When the MgGaH5(011) surface (Pnma) is calculated with G0W0@r2SCAN, with the vacuum from r2SCAN (remark: about 0.5 eV less on a face of like energy), the electron affinity χ at the G_0W_0 level is 2.35 eV and the G0W0 ionization potential of the most stable surface is 8.85 eV.
When LiTi3N4 (Cmmm) is calculated with r2SCAN, the modulus of rigidity is 193 GPa and the Young's modulus is 457 GPa.
When ordered SrTe0.5S0.5 (R-3m) is calculated with HSE06, the theoretical band gap is 2.46 eV.
When Ca11Al14O32 (C2) is calculated with GW (G0W0@r2SCAN), the theoretical band gap is 6.14 eV.